When the complex formed by a H interstitial defect and a N interstitial defect (H_i–N_i) in baddeleyite-type HfO2 (net spin moment: 1 μB for charge -1, 0 μB for charge -2, metastable defect configuration for charge -2) is calculated with HSE06 + one-dimensional multiphonon theory (remark: one charge is never the lowest (negative U); the same atoms are lower as another defect; the host also self-traps holes; from an extrapolated curve; other routes probably dominate; near or past the s-wave limit, so it only shows fast capture; depends on where the coupling is taken; such values missed their lab check badly, and real capture can be far faster), the direct multiphonon capture cross-section at 300 K (hole capture at charge -2) is 7e-17 cm², the direct multiphonon capture cross-section at 150 K (hole capture at charge -2) is 2e-17 cm², the direct multiphonon capture cross-section at 450 K (hole capture at charge -2) is 2.6e-16 cm², the direct multiphonon capture coefficient at 300 K (hole capture at charge -2) is 4.7e-10 cm³/s and the activation energy of the capture cross-section near 300 K (hole capture at charge -2) is 0.07 eV.
When Co on Si's site in diamond cubic Si (space group Fd-3m) (net spin 2 μB at charge -1 and 3 μB at charge -2) is calculated with HSE06 + one-dimensional multiphonon theory (remark: such values missed their lab check badly, and real capture can be far faster), the direct multiphonon capture cross-section at 300 K (electron capture at charge -1) is 2.6e-18 cm², the direct multiphonon capture cross-section at 150 K (electron capture at charge -1) is 7e-19 cm², the direct multiphonon capture cross-section at 450 K (electron capture at charge -1) is 4.2e-18 cm², the direct multiphonon capture coefficient at 300 K (electron capture at charge -1) is 5.4e-11 cm³/s and the activation energy of the capture cross-section near 300 K (electron capture at charge -1) is 0.04 eV.
When a vacancy of Si next to a vacancy of Si in 4H-SiC (space group P63mc) (on the hexagonal site of Si and the quasi-cubic site of Si, net spin 6 μB at charge -2 and 5 μB at charge -3, in a metastable form at charge -2 and -3) is calculated with HSE06 + one-dimensional multiphonon theory (remark: the same atoms are lower as another defect; the pair isn't bound at some charges; from an extrapolated curve; such values missed their lab check badly, and real capture can be far faster), the direct multiphonon capture cross-section at 300 K (electron capture at charge -2) is 1.4e-19 cm², the direct multiphonon capture cross-section at 150 K (electron capture at charge -2) is 1.2e-20 cm², the direct multiphonon capture cross-section at 450 K (electron capture at charge -2) is 4.4e-19 cm², the direct multiphonon capture coefficient at 300 K (electron capture at charge -2) is 2.8e-12 cm³/s and the activation energy of the capture cross-section near 300 K (electron capture at charge -2) is 0.08 eV.
When Ge on N's site in wurtzite GaN (space group P63mc) (net spin 0 μB at charge +5 and 1 μB at charge +4, in a metastable form at charge +4) is calculated with HISS + one-dimensional multiphonon theory with HSE06 coupling (remark: it has rearranged away from the named sites; the same atoms are lower as another defect; one charge is never the lowest (negative U); an unsure charge correction; the carrier changes its orbital on the way; from an extrapolated curve; other routes probably dominate; such values missed their lab check badly, and real capture can be far faster), the direct multiphonon capture cross-section at 300 K (electron capture at charge +5) is 2e-17 cm².
We ran HSE06 + one-dimensional multiphonon theory on the complex formed by a Mg dopant on a Zn site and an O vacancy (Mg_Zn–V_O) in InGaZnO4 (space group P2/m) (cation-ordered structure, O site coordinated by 3 In + 1 Zn, average distance 2.12 Å, total magnetic moment 1 μB for q = +1 and 0 μB for q = 0, metastable configuration for q = 0) (remark: one charge is never the lowest (negative U); the pair isn't bound at some charges; near or past the s-wave limit, so it only shows fast capture; such values missed their lab check badly, and real capture can be far faster) and found that its direct multiphonon capture cross-section at 300 K (electron capture at charge +1) is 7.2e-13 cm², its direct multiphonon capture cross-section at 150 K (electron capture at charge +1) is 1e-12 cm², its direct multiphonon capture cross-section at 450 K (electron capture at charge +1) is 5.8e-13 cm², its direct multiphonon capture coefficient at 300 K (electron capture at charge +1) is 1.7e-05 cm³/s and its activation energy of the capture cross-section near 300 K (electron capture at charge +1) is -0.01 eV.
We ran r2SCAN + one-dimensional multiphonon theory with HSE06 coupling on Os on Si's site in beta-Si3N4 (space group P63/m) (net spin 1 μB at charge +1 and 0 μB at charge 0) (remark: such values missed their lab check badly, and real capture can be far faster) and found that its direct multiphonon capture cross-section at 300 K (hole capture at charge 0) is 3.6e-19 cm².